DFT results

Ru(0001) substrate with a pseudomorphic Ti coating
functional: rev-vdW-DF2
remark: the same calculation in r2SCAN+rVV10 missed its lab check on wetting
ΔEf (ML 1) per atom vs. unstrained bulk metal, negative for wetting: -0.33 eV
ΔEf (ML 2) per atom vs. unstrained bulk metal: 0.07 eV
ΔEf (ML 3) per atom vs. unstrained bulk metal: 0.16 eV
change in surface energy on adding the first monolayer, relative to the bulk metal: -0.84 J/m²
adsorption energy per atom of the first monolayer, free-atom reference (positive = exothermic): 5.72 eV
E_buried − E_overlayer per film atom, for the first monolayer under the top substrate layer: -0.37 eV

tantalum carbide (TaC) (Fm-3m, cubic), O diffusing interstitially, O2 pressure of 1 bar, dilute limit assumed, compound phases excluded
functional: RPBE + harmonic transition-state theory on rescaled r2SCAN geometries and vibrations
remark: not checked against measurements
log10 P (permeability in atoms/m/s, T = 100 °C): -28.2
log10 P (permeability in atoms/m/s, T = 400 °C): -7.7
log10 P (permeability in atoms/m/s, T = 800 °C): 1.8

a-SiO2 with an OH site density of 4.1 sites/nm², reaction O-H* + HfI4 → O-HfI3* + HI at a full inhibitor layer of (dimethylamino)trimethylsilane (bound by SiMe3(NMe2) + H* → SiC3H9* + C2H7N; 2.8 per nm²), supercell area of 1.45 nm²
functional: r2SCAN+rVV10
remark: not checked against measurements; one patch of a glass that a learned potential made; the slab has a lower form
ΔE_rxn (separated reactants → adsorbed products): 1.23 eV
overall reaction energy, separated reactants to separated products: 1.13 eV

reaction H2SO4 + Si(OH)3(OSiH3) → Si(OH)3(OS(O)2(OH)) + SiH3(OH) in aqueous solution, pure water as a continuum only, non-dissociated solutes at 1 mol/L
functional: r2SCAN-D4/SMD//B3LYP-D4
remark: checked against only a few measurements
ΔG_rxn at 25 °C: 19.0 kJ mol⁻¹

gallium nitride (GaN), Ga-vacancy-assisted migration of Ga-site Ca, path: the lowest for long-range travel within one plane, charge -4
functional: hybrid DFT (HSE06)
remark: the pair may not be bound; a rival form or path lies close; not checked against measurements
activation volume for migration (positive when the barrier increases with pressure): -2.9 Å3
rate of change of the diffusion barrier with equibiaxial tensile strain in the (001) plane: 44 meV/%
lowest (signed) strain coefficient of the migration energy among orientations, under uniaxial tension along [100]: -71 meV/%
upper limit over orientations of the slope of hopping barrier versus tensile strain, uniaxial loading along [100]: 124 meV/%

gaseous TiClI, name: chloroiodotitanium
functional: ωB97M-V without VV10//ωB97X-D3(BJ)
remark: not checked against measurements
isotropic static electronic polarizability: 12.8 Å3

m-zirconia, substitutional La impurity at the Zr site (LaZr), charge +2, spin 3/2, about C1 symmetry, nucleus: O with 3 Zr at 2.09 to 2.27 Å and 1 O at 2.31 Å, 5.33 Å from the atom with the most spin
functional: r2SCAN on HSE06 geometries
remark: a lower, rearranged state exists
oxygen-17 quadrupole coupling constant (QCC): -6.56 MHz
net unpaired spin inside the atomic Voronoi polyhedron: 0.408 electrons

cyclo[C(CH2CH3)CHCH(O)CHCH]* + O* → cyclo[C(CHCH3)CHCH(O)CHCH]* + OH* on Ru(10-11)
functional: r2SCAN+rVV10//rev-vdW-DF2
remark: the same calculation in rev-vdW-DF2 missed its lab check
E_act vs. separately adsorbed reactants: 1.26 eV

substrate-free film of 5 cation planes cleaved parallel to (111) from a rhombohedral HfO2 crystal (R3), indexed on a 5.1 × 5.1 × 5.1 Å cell, at +1.5% biaxial strain, bare, faces named by its polarization as cut
functional: r2SCAN+rVV10
remark: not checked against measurements; the film left that phase as it relaxed, and what it became depends on the search
effective coordination number in cation layer 1, counted from the positively polarized surface: 5.6
effective coordination number in cation layer 2, counted from the positively polarized surface: 6.7
effective coordination number in cation layer 3, counted from the positively polarized surface: 6.6
effective coordination number in cation layer 4, counted from the positively polarized surface: 6.7
effective coordination number in cation layer 5, counted from the positively polarized surface: 5.7

aluminum nitride (AlN), Be-Mg pair (BeAl–MgAl), defect charge 0, C1 point symmetry
functional: PBEsol at r2SCAN's lattice
average Be–N bond length over 3 bonds to the defect Be: 1.713 Å

MoI4* + SiI3* -> MoI3* + SiI4* on Si-terminated Mo3Si (110)
functional: optB88-vdW//rev-vdW-DF2
remark: the same calculation in rev-vdW-DF2 missed its lab check; close to its periodic image, so may depend on the cell's size
E_act vs. separately adsorbed reactants: 0.86 eV

substitutional Cl at the Se site in a freestanding 2H-WSe2 monolayer under a tensile biaxial strain of 4%
functional: hybrid DFT (HSE06)
remark: a shallow level, mostly set by the cell's size; depends on the cell's size; such values missed their lab check
(+/0) thermodynamic transition level above the valence band edge: 1.02 eV
(+/0) thermodynamic transition level below the conduction band edge: 0.47 eV
(+1/0) charge transition level relative to the vacuum level: -4.57 eV

low-density amorphous InGaZnO4 (4.75 g/cm³), O vacancy (charge +1)
functional: LAK on r2SCAN geometries
remark: not checked against measurements; a learned potential made the glass; such forms are almost never the stable ones; some sites may ionize in a larger cell
rms width of the whole ESR spectrum from In, Ga and H hyperfine splittings (mean of 31 sites): 262.3 mT
SD of the complete ESR hyperfine pattern from In, Ga and H (minimum of 31 sites): 51.2 mT
SD of the complete ESR hyperfine pattern from In, Ga and H (maximum of 31 sites): 700.3 mT
1σ variation in the total rms hyperfine broadening of the ESR spectrum by In, Ga and H nuclei over 31 sites: 163.2 mT

(Bi, Li) co-doped SrTiO3 perovskite (1 Bi and 1 Li on Sr sites per 4 f.u.), lowest in energy of the configurations tested, no applied stress, space group Pm, referred to pseudocubic axes a ≤ b ≤ c
functional: DFT (LDA)
remark: the same calculation in r2SCAN+rVV10 missed its lab check; the cell is polar, so this may be a frozen ferroelectric's response; omits the quantum motion that keeps real SrTiO3 non-polar
a-axis soft-mode frequency: 82 cm-1
polar soft-mode frequency ωSM along b: 80 cm-1
soft-mode wavenumber along c: 80 cm-1
soft-mode share of the a-axis lattice permittivity: 0.23
Δε_soft/ε_ion along b: 0.12
soft-mode share of the c-axis lattice permittivity: 0.36

decomposition of adsorbed CCO to adsorbed CO and adsorbed atomic carbon on the Mo(111) surface
functional: RPBE//rev-vdW-DF2
intrinsic activation energy of the surface step, from the adsorbed reactant: 0.65 eV

wurtzite AlN with Mg on 8.33% of the cation sites and Ta on 4.17% of the cation sites, stress-free, one quasi-random Al42Mg4Ta2N48 cell, single domain
functional: r2SCAN+rVV10
clamped-ion piezoelectric coefficient e33: -0.45 C m⁻²
internal-strain contribution to the piezoelectric constant e33: 2.16 C m⁻²
clamped-ion elastic constant C33: 446 GPa

RuAl (Pm-3m), Ge on Ru's site, rich limits set by the pure elements or spontaneous vacancies, ignoring other compounds
functional: DFT (r2SCAN)
remark: not checked against measurements
solution energy of Ge under Ru-rich conditions, relative to bulk Ge: 0.87 eV
solution energy of Ge under Al-rich conditions, relative to bulk Ge: -0.56 eV

cerium-doped ZrO2 in the polar Pca2_1 phase, Ce on 6.25% of cation sites, Zr30Ce2O64 SQS (one configuration), (001) film strained biaxially by 0%, collective polarization reversal with role reversal of polar and spacer layers
functional: HSE06 on r2SCAN+rVV10 geometries
remark: not checked against measurements
polarization reversal barrier: 32.6 meV per formula unit

β-Si3N4 (P63/m), interstitial Si, in its lowest form at each charge
functional: DD-r2SCAN
remark: the supercell may bias an open shell's anisotropy; not checked against measurements
dΔE_f/dε for (001) in-plane biaxial strain (positive in tension), q = +1, εF = 0 at the VBM: -219 meV/%
dE_f/dε (uniaxial stress ∥ [100], tensile ε > 0, q = +1, EF = E_VBM): -63 meV/%

monoclinic P21/c ZrO2 with 6.25% Sc substitution on the cation sublattice and, on the O sublattice, 1.56% charge-compensating plus 1.56% uncompensated vacancies, unstressed, disorder represented by a single Zr30Sc2O62 quasirandom cell
functional: DFT-PBEsol
remark: not checked against measurements
⟨ε^S⟩, static relative permittivity: 20.3
average high-frequency dielectric constant ε∞: 5.45
smallest principal component of the clamped static dielectric tensor: 17.1
intermediate principal static dielectric constant at constant strain: 21.2
largest principal static relative permittivity ε^S: 22.8

Fe single atom on pristine 1T-phase HfS2 monolayer, free-standing, transition state for permeation through the layer
functional: r2SCAN+rVV10
distance of the atom from the monolayer mid-plane: 0.00 Å
net atomic charge of Fe from Bader analysis: 0.46 e
Hirshfeld spin moment of Fe: 2.57 Bohr magnetons
net spin moment: 2 Bohr magnetons
shortest iron–sulfur distance: 2.25 Å
shortest iron–hafnium distance: 2.50 Å

reaction Pt(CH3)3(Cp)* → Pt(CH2)(CH3)2(Cp)* + H* on Si-terminated PtSi(011) (axes b < a < c)
functional: r2SCAN+rVV10//rev-vdW-DF2
remark: this method puts whole depositions too far uphill
energy change of the surface reaction, each species adsorbed on its own: -2.67 eV

silver (Ag) (Fm-3m, cubic), jump of one solute Sn atom into a neighboring Ag vacancy, jump vector (0, 0.5, 0.5) in fractional coordinates, jump length 2.9 Å
functional: DFT (r2SCAN)
remark: not checked against measurements
energy barrier Eb: 0.46 eV

the aqueous cleavage of the Si-N bond of Si(OSiH3)2(OH)-NHSiH3 (a cluster model of silicon oxynitride) by F⁻, 3 further explicit waters, etchant at 1 mol/L, associative path
functional: r2SCAN-D4/SMD//B3LYP-D4
remark: this method missed its lab check; in ωB97M-V/SMD it lies below a neighboring minimum, so is no barrier from that side
ΔG(isolated reactants → Si–N cleavage TS4) at 25 °C: 31.2 kJ mol⁻¹

gaseous LaOBr⁻, doublet, anion of: bromooxolanthanum
functional: ωB97X-D3(BJ)
La–O separation: 1.945 Å
La–Br separation: 2.865 Å
Br–La–O interatomic angle: 113 deg

amorphous In-Ga-Zn oxide (In:Ga:Zn = 1:3:2), O vacancy (charge +1; the missing O was bonded to 1 In and 2 Ga; nearest metals Ga at 1.8 Å, Ga at 1.9 Å, In at 2.7 Å, Zn at 3.4 Å and In at 3.5 Å)
functional: hybrid DFT (HSE06)
remark: not checked against measurements; a learned potential made the glass
energy relative to the average of the two neighboring charge states (positive if this form is never stable): 1.21 eV

gaseous MnO2⁻, quintet, anion of: manganese dioxide
functional: PBE0-D3(BJ)//ωB97X-D3(BJ)
quintet-to-triplet electronic energy change: 0.63 eV

polar orthorhombic (Pca21) Hf0.5Zr0.5O2 with Y on 6.25% of the cation sites, Ga on 6.25% of the cation sites and compensating vacancies on 3.12% of the O sites, stress-free, one quasi-random Hf14Zr14Y2Ga2O62 cell
functional: hybrid DFT (HSE06)
remark: not checked against measurements
calculated VBM–CBM gap (counting any defect levels): 5.2 eV

polar dissociation of an isolated CF3O molecule to COF2⁺ and F⁻ by electron impact, parent molecule: trifluoromethoxy radical
functional: PBE0-D3(BJ)//ωB97X-D3(BJ)
remark: not checked against measurements
thermochemical onset at 0 K: 10.62 eV

amorphous phase of In-Ga-Zn-O with 1:2:1 cation stoichiometry, Ga atom (bonded to 4 O; 3.42 Å from the defect) at interstitial H (charge +1; as a hydroxyl; nearest metals In at 2.7 Å, Ga at 2.9 Å, In at 2.9 Å, Ga at 3.2 Å and Ga at 3.3 Å)
functional: LAK on r2SCAN geometries
remark: such values missed their lab check; a learned potential made the glass; includes a lasting rearrangement of the glass
C_Q(⁷¹Ga): 9.7 MHz

zinc blende boron arsenide, substitutional Ta impurity at the B site (TaB)
functional: DFT (r2SCAN)
remark: the spin is unsure
Ta local moment for q = -1 (PAW sphere): 0.23 Bohr magnetons

C15 LaAl2
functional: LAK
remark: not checked against measurements
spin-summed Fermi surface area: 18.2 Å⁻²
average carrier speed at the Fermi level: 4.86 ×10⁵ m/s
density of states at the Fermi level: 0.604 states/(eV atom)